Calculated properties

## wurtzite AlN (P63mc), Y on Al's site next to a vacancy of N, charge -2, spin 1/2, about Cs symmetry, nucleus: N with 4 Al at 1.88 to 1.90 Å, 6.43 Å from the atom with the most spin, mean of 2 alike
HSE06 results
principal ¹⁴N hyperfine value (smallest in size): 1.70 MHz
principal ¹⁴N hyperfine value (middle in size): 1.72 MHz
principal ¹⁴N hyperfine value (largest in size): 2.24 MHz
core-polarization part of the isotropic ¹⁴N hyperfine coupling: -0.11 MHz